DFT results

compound & space group & case & method & remark & transverse orbital magnetoresistance Δρ/ρ at Bλ = 100 T nm (averaged over three axes) [%] & transverse orbital magnetoresistance Δρ/ρ at Bλ = 1000 T nm (averaged over three axes) [%] & longitudinal orbital magnetoresistance Δρ/ρ at Bℓ = 100 T nm, averaged over three axes [%] & longitudinal orbital magnetoresistance Δρ/ρ at Bℓ = 1000 T nm, averaged over three axes [%] \\
\hline
LiCu$_{2}$Sn & P6$_{3}$/mmc & geometry optimized at the r²SCAN level & HSE06 + Boltzmann transport with a constant mean free path & not checked against measurements & 1.2 & 24 & 0.33 & 6.4 \\